ωB97M-V//ωB97X-D3(BJ) run on gaseous MgCp(iPr), name: (cyclopentadienyl)(isopropyl)magnesium finished: C 2p contribution to the orbital from which the electron is removed in vertical ionisation = 66 %, H 1s contribution to the orbital from which the electron is removed in vertical ionisation = 16 %, Mg 3s contribution to the orbital from which the electron is removed in vertical ionisation = 12 %, root-mean-square orbital radius r_rms of the electron removed by vertical ionization = 1.7 angstrom
ωB97M-V//ωB97X-D3(BJ) run on gaseous GeCl3(hfac), name: trichloro(hexafluoroacetylacetonato)germane finished: C 2p contribution to the orbital from which the electron is removed in vertical ionisation = 57 %, O 2p contribution to the orbital from which the electron is removed in vertical ionisation = 34 %, proportion of the orbital vacated on vertical ionisation lying outside the occupied shells of the free atoms = 4 %, root-mean-square orbital radius r_rms of the electron removed by vertical ionization = 1.8 angstrom